* ordered W0.25Mo0.75S1.5Se0.5 (P-6m2), neutral missing molybdenum atom (site 2 of 2), calculated in a cell of 36 atoms: DFT-PBE (remark: doubtful: the moment doesn't fit the electron count, so bands are partly filled on this k-mesh) computed gap between filled and empty levels 0.000 eV
* scandium orthoaluminate (R32), neutral missing oxygen atom (next to 2 Al), calculated in a cell of 40 atoms: B3LYP computed gap between filled and empty levels 3.259 eV
* VFeSb (F-43m), neutral missing antimony atom, calculated in a cell of 24 atoms: DFT-PBE computed gap between filled and empty levels 0.000 eV
* ordered W0.5Mo0.5SSe (P3m1), phosphorus on the sulfur site (site 1 of 4), 1-in-12 replacement: PBE+D3(BJ) computed gap between filled and empty levels 0.000 eV
* ordered Sn0.125Si0.875 (P-43m), neutral silicon-on-tin antisite, calculated in a cell of 32 atoms: GFN1-xTB (tight binding) computed gap between filled and empty levels 0.057 eV
* ordered Si0.5Ge0.5 (P1), magnesium on the silicon site (site 3 of 6), 1-in-12 replacement: DFT-PBEsol computed gap between filled and empty levels 0.000 eV
* aluminium antimonide (P3m1), germanium on the aluminum site, 1-in-18 replacement: DFT (LDA) computed gap between filled and empty levels 0.000 eV
* ordered GeS1.75Se0.25 (R3m): PBE+D3(BJ) computed gap between filled and empty levels 0.015 eV
* ordered ZnSe0.25Te0.75 (Amm2), gallium on the zinc site (next to 1 Se and 3 Te), 12.5% Ga substitution: DFT-PBEsol computed gap between filled and empty levels 0.000 eV, computed widest gap near the Fermi level 0.224 eV
* ordered Ge1.5Si1.5N4 (Pm), aluminum on the germanium site (site 2 of 3), 1-in-6 replacement: HSE06+D3(BJ) computed gap between filled and empty levels 0.000 eV
* InGa2PSb2 (Imm2), neutral missing gallium atom (next to 2 P and 2 Sb), calculated in a cell of 30 atoms: DFT-PBEsol computed gap between filled and empty levels 0.000 eV
* Sn3Ge2Si11 (Cm): DFT-PBEsol computed gap between filled and empty levels 0.000 eV
* GaIn2AsSb2 (P3m1), neutral In vacancy (next to 3 As and 1 Sb), 24-atom cell: DFT (LDA) computed gap between filled and empty levels 0.000 eV
* Ga6P5N (Cm): DFT-PBEsol computed gap between filled and empty levels 0.045 eV
* ordered In0.25Ga0.75Se0.5S0.5 (P3m1), germanium on the gallium site (next to 1 In and 3 Se), 16.7% Ge substitution: PBE+D3(BJ) computed gap between filled and empty levels 0.000 eV
* ordered In0.2Ga0.4Al0.4As (Cm), silicon on the gallium site (site 1 of 2), 1-in-6 replacement: DFT-PBEsol computed gap between filled and empty levels 0.000 eV
* TiSn3S8 (R-3m), neutral S vacancy (next to 3 Sn), 24-atom cell: DFT (LDA) computed gap between filled and empty levels 0.109 eV
* ordered Ga0.8Al0.2Sb (Imm2), germanium on the gallium site (site 1 of 2), 12.5% Ge substitution: DFT-r2SCAN computed gap between filled and empty levels 0.000 eV
* InAlN2 (P3m1), neutral N interstitial, under +1.5% of biaxial strain in the (0001) plane (on the ordered crystal's own axes), 36-atom cell: HSE03 computed gap between filled and empty levels 0.556 eV, net spin moment of the cell 1 μB, largest spin moment on one atom 0.286 μB
* ordered Sn0.1Si0.4Ge0.5 (I-4m2), aluminum on the silicon site (site 1 of 2), 1-in-12 replacement: GFN1-xTB (tight binding) computed gap between filled and empty levels 0.000 eV
* TiSnS4 (P-3m1), phosphorus on the sulfur site (next to 3 Ti), 1-in-16 replacement: PBE+D3(BJ) computed gap between filled and empty levels 0.000 eV
* ordered Hg0.5Cd0.5S (Cm): DFT (LDA) computed gap between filled and empty levels 0.043 eV
* MnFeV2O7 (C2), neutral missing oxygen atom (site 2 of 4), calculated in a cell of 33 atoms: DFT-PBE computed gap between filled and empty levels 0.000 eV
* ordered Ga0.5Al3.5N3P (P1), neutral missing nitrogen atom (site 5 of 6), calculated in a cell of 32 atoms: DFT-PBE (remark: doubtful: the moment doesn't fit the electron count, so bands are partly filled on this k-mesh) computed gap between filled and empty levels 0.000 eV
* ordered Ta0.5Nb0.5P2 (Cm), hafnium on the niobium site, 1-in-6 replacement: mBJ computed gap between filled and empty levels 0.000 eV
* Al2NP (R3m), neutral interstitial nitrogen, +0.75% biaxial epitaxial strain on (0001) (ordered-phase indexing), 28-atom simulation cell: PBEsol+D3(BJ) (remark: doubtful: the moment doesn't fit the electron count, so bands are partly filled on this k-mesh) computed gap between filled and empty levels 0.000 eV
* InAlAsBi (Pm), neutral In-on-Al antisite (site 1 of 2), 32-atom cell: PW91 computed gap between filled and empty levels 0.000 eV
* CuAlNBr (I212121), neutral lithium interstitial, +1.6% biaxial epitaxial strain on (001) (ordered-phase indexing), 32-atom simulation cell: DFT-PBEsol computed gap between filled and empty levels 0.000 eV
* ordered Hg0.5Zn0.5S0.5Se0.5 (P3m1): DFT-PBE computed gap between filled and empty levels 0.000 eV
* ordered Si0.5Ge0.375Sn0.125 (P1), neutral missing silicon atom (next to 3 Si and 1 Sn), calculated in a cell of 32 atoms: DFT-r2SCAN computed gap between filled and empty levels 0.000 eV
* TiSnS3Se (P3m1), neutral interstitial sulfur, calculated in a cell of 24 atoms: DFT-HSE06 computed gap between filled and empty levels 0.000 eV
* Pb2HfTiO6 (I4mm), In substituting for Pb, 1 in 8: DFT-HSE06 computed gap between filled and empty levels 1.343 eV, net spin moment of the cell 1 μB, largest spin moment on one atom 0.185 μB